At the r2SCAN+U level, a (011)-oriented orthorhombic CrAsO4 surface [#62] shows a surface energy σ of 1.24 J m⁻².
According to r2SCAN, a (11-20)-oriented hexagonal Sc6RhTe2 surface [#189] has a surface energy σ of 0.95 J m⁻².
According to r2SCAN+U, a (10-11)-oriented hexagonal Sr2Mo3O8 surface [#186] (remark: may be polar) has a surface energy σ of 1.24 J m⁻².
At the r2SCAN+rVV10 level, the (31-2) surface of Hf2CuGa3 [Cm] shows a surface energy σ of 1.98 J m⁻².
According to r2SCAN, a (111)-oriented orthorhombic Mg6Pt surface [#63] has a surface energy σ of 0.90 J m⁻².
According to r2SCAN+U, the (100) surface of MnAl2O4 spinel [Fd-3m] has a surface energy σ of 1.50 J m⁻².
According to r2SCAN, a (10-12)-oriented hexagonal YScB4 surface [#191] has a surface energy σ of 2.09 J m⁻².
At the r2SCAN level, a (010)-oriented orthorhombic TaNiAl surface [#38] shows a surface energy σ of 2.43 J m⁻².
According to r2SCAN+rVV10, a (01-15)-oriented rhombohedral Y4N3 surface [#166] has a surface energy σ of 1.44 J m⁻².
According to PBEsol, a (112)-oriented tetragonal SmCuSb2 surface [#129] has a surface energy σ of 0.88 J m⁻².
At the r2SCAN level, the (114) surface of TaW3 [Immm] shows a surface energy σ of 3.69 J m⁻².
According to r2SCAN, a (210)-oriented tetragonal Zr5CrSb2 surface [#140] has a surface energy σ of 1.49 J m⁻².
According to r2SCAN+rVV10, a (010)-oriented monoclinic CuAlTeS surface [#9] has a surface energy σ of 0.55 J m⁻².
According to r2SCAN, a (510)-oriented monoclinic Fe5Co4Ge surface [#12] has a surface energy σ of 2.40 J m⁻².
At the r2SCAN level, a (101)-oriented monoclinic Nb2Cr2C3 surface [#12] shows a surface energy σ of 2.04 J m⁻².
At the r2SCAN level, a (110)-oriented CsCl-type RuSi surface shows a surface energy σ of 1.68 J m⁻².
At the r2SCAN level, a (105)-oriented tetragonal Ag6Pb3ZnFe2S12 surface [#82] shows a surface energy σ of 0.36 J m⁻².
At the r2SCAN level, the (210) surface of Mo2MnB2 [P4/mbm] shows a surface energy σ of 3.23 J m⁻².
According to r2SCAN, a (001)-oriented orthorhombic Ba2La2O5 surface [#62] (remark: perhaps lowered by a distortion) has a surface energy σ of 0.71 J m⁻².
According to r2SCAN, a (1-20)-oriented triclinic Hf4ZrC4 surface [#2] has a surface energy σ of 1.94 J m⁻².
According to r2SCAN+rVV10, a (211)-oriented tetragonal AgCu2AsTe4 surface [#121] has a surface energy σ of 0.43 J m⁻².
At the r2SCAN level, a (017)-oriented orthorhombic Mg4In3 surface [#71] shows a surface energy σ of 0.53 J m⁻².
At the r2SCAN+rVV10 level, the (100) surface of BiNbO4 [Pbcn] shows a surface energy σ of 0.70 J m⁻².
At the r2SCAN level, a (211)-oriented cubic Lu2Sn2O7 surface [#227] (remark: may be polar) shows a surface energy σ of 1.92 J m⁻².
At the r2SCAN level, a (211)-oriented cubic La3In2Ga3O12 surface [#230] (remark: may be polar) shows a surface energy σ of 1.51 J m⁻².
At the r2SCAN level, a (10-2)-oriented monoclinic NaCrP2S6 surface [#14] shows a surface energy σ of 0.08 J m⁻².
According to r2SCAN, a (0001)-oriented rhombohedral Mn6Co6Ga3Ge surface [#160] has a surface energy σ of 1.96 J m⁻².
At the r2SCAN level, a (104)-oriented tetragonal ordered ScMg0.75Zn0.25 surface [#123] shows a surface energy σ of 1.13 J m⁻².
At the r2SCAN level, a (101)-oriented monoclinic Sr2MgGe2N2 surface [#11] shows a surface energy σ of 0.81 J m⁻².
At the r2SCAN level, the (0001) surface of Li3PrS3 [R-3] shows a surface energy σ of 0.38 J m⁻².
According to r2SCAN, a (100)-oriented monoclinic Cu2CdGeTe2S2 surface [#5] has a surface energy σ of 0.30 J m⁻².
According to r2SCAN+rVV10, a (310)-oriented tetragonal Al2TeSe2 surface [#109] has a surface energy σ of 0.62 J m⁻².